{"formula": "third transition state in the aqueous cleavage of the Sc-O bond of Sc(OH)2(H2O)-OSi(OH)3 (a cluster model of a silicate of Sc) by HF2⁻", "case": "3 further explicit waters, etchant at 1 mol/L, a path on which the metal first binds the new group; at this point: 2 H transfers", "xc": "B3LYP-D4/C-PCM", "Sc-O distance (bond to the leaving group) [Å]": 2.245, "magnitude of the imaginary frequency [cm-1]": 1030}
{"formula": "first-TS structure for aqueous H2O2 etching of the Sc-O bond in ScF2(H2O)-OSc(OH)2(H2O), modelling Sc2O3, with the O-O bond of H2O2 intact", "case": "3 further explicit waters, etchant at 1 mol/L, a path on which the metal first binds the new group; at this point: Sc-O forms", "xc": "B3LYP-D4/C-PCM", "Sc-O distance (bond to the leaving group) [Å]": 2.098, "magnitude of the imaginary frequency [cm-1]": 102, "Sc-O distance (forming bond) [Å]": 2.844, "angle between the forming bond and the bond to the leaving group [degrees]": 73}